Simulation summary

r2SCAN predicts that an In atom (bonded to 5 O; 3.95 Å from the defect) at interstitial H (charge -1; as H on metal; nearest metals In at 1.7 Å, Zn at 1.8 Å, In at 2.1 Å, In at 3.3 Å and In at 3.4 Å) in amorphous oxide of In and Zn in the atomic ratio 2:1 (remark: not checked against measurements; a learned potential made the glass; usually not the lowest form at this charge; without the cell's charged background, about 0.2 eV higher per unit of positive charge; with the core hole its sign may differ) has an initial-state In 1s binding-energy shift (relative to its element's mean in the defect-free film) of 0.24 eV and an initial-state In 1s binding-energy shift (relative to the same atom without the defect) of 0.11 eV. r2SCAN on r2SCAN+rVV10 geometries gives intact adsorbed SnCl4 on Ir(111) with a quarter monolayer of O adsorbed at fcc hollows in a (2×2) pattern (coverage 0.98 × 10¹⁴ cm⁻²) (remark: at best metastable, as a reacted form is lower) a work function with the adsorbate of 6.32 eV. HSE06-D3(BJ) on r2SCAN+rVV10 geometries predicts that a bilayer of GaSe-type GaInS2 (S-Ga-In-S from the bottom) on SnSe2 in AbC CbbC stacking (sites labeled bottom to top, uppercase for anions and lowercase for cations, strained to the same lattice parameter) (remark: not checked against measurements; sensitive to the layer spacing, which this method didn't relax) has an energy relative to AbC AccA stacking of 105.33 meV per unit cell. r2SCAN+rVV10 gives monoclinic (P21/c) HfO2 with Si on 6.25% of the cation sites and Ti on 6.25% of the cation sites (stress-free, one quasi-random Hf28Si2Ti2O64 cell) (remark: a more distorted form of the stress-free monoclinic phase is lower) an effective coordination number of O of 3.1 and a mean bond length of O of 2.068 Å. PBEsol ΔSCF on r2SCAN+rVV10 geometries predicts that a Pt atom (bonded to 8 C) of intact adsorbed Pt(MeCp)Me3 on hydroxylated m-ZrO2(-111) at a bridging OH coverage of 4.5 nm⁻² (coverage 0.75 × 10¹⁴ cm⁻²) (remark: its lab check passed, but had no case like this; its calibration, in a metal, may not carry over; less sure for a transition metal in a compound) has a core-level Pt 4f7/2 binding energy (from the vacuum level of the adsorbate-free surface, calibrated to one measured line) of 78.03 eV. G0W0@ωB97X-D3(BJ)//ωB97X-D3(BJ) gives gaseous CuCp(CNMe) (name: (cyclopentadienyl)(methyl isocyanide)copper) (remark: not checked against measurements) a binding energy of occupied level 13 (counted from the highest, with levels of like energy grouped) of 19.1 eV, a binding energy of occupied level 14 (counted from the highest, with levels of like energy grouped) of 21.5 eV, a binding energy of occupied level 15 (counted from the highest, with levels of like energy grouped) of 25.5 eV, a binding energy of occupied level 16 (counted from the highest, with levels of like energy grouped) of 25.9 eV and a binding energy of occupied level 17 (counted from the highest, with levels of like energy grouped) of 30.5 eV. r2SCAN on HSE06 geometries gives O on C's site next to Sn on C's site in C (Fd-3m) (charge -1, spin 1/2, about C1 symmetry, nucleus: C with 4 C at 1.52 to 1.55 Å, 2.3 Å from the atom with the most spin) a net spin on the atom (in its Voronoi cell) of 0.020 electrons. r2SCAN ΔSCF on HSE06 geometries gives a Si atom (bonded to 3 Si at 2.36 to 2.39 Å and 1 Ge at 2.48 Å; 3.7 Å from the defect's centre; 7.4 Å into the Si0.75Ge0.25 from the Si0.75Ge0.25/SiO2 interface at the channel's upper face) at a Si vacancy (charge -1; spin moment 1 μB; 7.3 Å into the Si0.75Ge0.25 from the Si0.75Ge0.25/SiO2 interface at the channel's upper face) in a stack of HfO2/SiO2 gate stack on Si0.75Ge0.25(001) biaxially strained to Si (remark: atoms' shifts narrowly missed their lab check; one small model of the interface; the alloy is an ordered stand-in; the mean of any spin-split line; the frozen core made Si's shifts 12% too large in test molecules) a core-level Si 2p binding-energy shift (relative to the same atom without the defect) of -0.40 eV. r2SCAN+rVV10 gives the reaction O-H* + Ti(OMe)4 → O-Ti(OMe)3* + MeOH (first ligand exchange) on hydroxylated α-Al2O3(0001) surface with 15.3 nm⁻² of bridging OH (A_cell = 1.37 nm²) a length of the new Ti-O bond in the product of 1.91 Å. r2SCAN+rVV10 gives an isolated slab with 6 metal-atom layers built from bulk P42/nmc Hf0.5Zr0.5O2 in the (101) orientation (indices on the 3.6×3.6×5.2 Å cell, Hf/Zr in alternate planes, no passivation, 2 Dy_Hf and 1 V_O per 45 Å² supercell, dopants in the top cation layer) (remark: not checked against measurements; the doped film is only metastable) a mean change on doping in the bond vectors of cation layer 1 (counted from the face near the dopants) of 0.40 Å, a mean change on doping in the bond vectors of cation layer 2 (counted from the face near the dopants) of 0.42 Å, a mean change on doping in the bond vectors of cation layer 3 (counted from the face near the dopants) of 0.10 Å, a mean change on doping in the bond vectors of cation layer 4 (counted from the face near the dopants) of 0.03 Å, a mean change on doping in the bond vectors of cation layer 5 (counted from the face near the dopants) of 0.01 Å and a mean change on doping in the bond vectors of cation layer 6 (counted from the face near the dopants) of 0.02 Å. r2SCAN gives a Zn atom (with a share of the trapped electrons; neighbours O at 2.03 and 2.10 Å; H at 1.58 Å; nearest metal Zn at 2.66 Å; 1.28 Å from the defect) at an O vacancy holding one H (charge -1; as H on metal; the missing O was bonded to 1 In and 3 Zn; nearest metals Zn at 1.3 Å, In at 2.0 Å, Zn at 2.1 Å, Zn at 2.3 Å and Zn at 3.1 Å) in amorphous oxide of In and Zn in the atomic ratio 1:3 (remark: a learned potential made the glass; it may ionize in a larger cell; metals trap two of the electrons, and in HSE06 such forms are almost never as stable as charge +1) a gain of s electrons in the atom's sphere (relative to the same atom without the defect) of 0.09. rev-vdW-DF2 gives the reaction Rh(C2H4)2(acac)* → Rh(C2H4)(acac)* + C2H4* on Rh(211) precovered with 11.2 B per nm² (1.78 nm² cell, acac: acetylacetonate) (remark: this method missed its lab check on clean surfaces' barriers; DFT didn't follow the whole path) an activation barrier from the adsorbed reactant of 0.11 eV and an energy of the transition state relative to the gas-phase reactant of -2.63 eV. CCSD(T)//ωB97X-D3(BJ) gives the gas-phase dissociative ionization e⁻ + MoCp(NO) → Mo(NO) + Cp⁺ + 2 e⁻ (remark: not checked against measurements; some of this molecule's thresholds have a large triples correction; a ground state's spin is unsure) a thermochemical threshold energy at 0 K of 12.20 eV. rev-vdW-DF2 gives the reaction Ru(Me-amd)2(CO)2* → Ru(CH3NC(CH3)NCH2)(Me-amd)(CO)2* + H* on Ru(0001) precovered with 5.0 CH3 per nm² (1.59 nm² cell, Me-amd: N,N'-dimethylacetamidinate) a C-H distance in the transition state (breaking bond) of 1.49 Å, a magnitude of the transition state's imaginary frequency (rigid slab) of 900 cm-1, a net Bader charge on the adsorbate in the transition state of -1.20 e and a zero-point correction to the forward barrier of -0.19 eV. rev-vdW-DF2 gives inward diffusion of F at the Si/Ti-terminated TiSi(210) surface (axes b < c < a, the most weakly bound atom of an adsorbed layer of 5.1 F atoms/nm² (5 per cell), with the others left on the surface, from its most stable site on the surface to that up to 2.15 Å deep) (remark: not checked against measurements) an overall barrier (without zero-point energy) of 2.08 eV, a zero-point correction to the barrier of 0 eV and a rate prefactor (300 °C) of 1.8e+12 s⁻¹. HSE06 predicts that F on O's site next to P on Si's site in HfSiO4 (I41/amd) (charge +1, spin 1/2, about Cs symmetry, nucleus: Si with 4 O at 1.62 to 1.65 Å, 2.71 Å from the atom with the most spin) (remark: this charge is never the stable one) has a net spin on the atom (in its Voronoi cell) of 0.022 electrons, a net s spin on the atom (in its PAW sphere) of -0.002 electrons, a net p spin on the atom (in its PAW sphere) of -0.003 electrons and a net d spin on the atom (in its PAW sphere) of 0.002 electrons.